Calculated properties

Within r2SCAN+rVV10, Yb substituting for Al at the 180° domain wall on (10-10) in wurtzite AlN (zigzag IDB* wall, defect charge q = 0, A<sub>wall</sub> = 93 Å² per defect) is found to have a distance from Yb to its nearest bonded neighbour at the lowest-energy domain-wall site of 2.11 Å, an AIM charge of Yb (Bader partitioning) at its optimal site at the domain wall of 1.92 e, a distance from Yb to its nearest bonded neighbor in the preferred domain of 2.12 Å and a Bader charge on Yb in the energetically favored domain of 1.90 e.
the Yb-for-Li substitution at a (11-20)-plane 180° domain wall in the R3c phase of LiNbO<sub>3</sub> (Y wall, q = +2, defect at rhombohedral fractional coordinates (0.25, 0.25, 0.25) of the non-polar parent, wall area per defect 82 Å²) was studied in r2SCAN+rVV10, where its distance from Yb to its nearest bonded neighbour at the lowest-energy domain-wall site equals 2.12 Å, its AIM charge of Yb (Bader partitioning) at its optimal site at the domain wall equals 2.18 e, its distance from Yb to its nearest bonded neighbor in the preferred domain equals 2.13 Å and its Bader charge on Yb in the energetically favored domain equals 2.18 e.